First-principles data

According to r²SCAN, orthorhombic Al2ErO6Y (Pmc21) has a static dielectric constant of 16.2.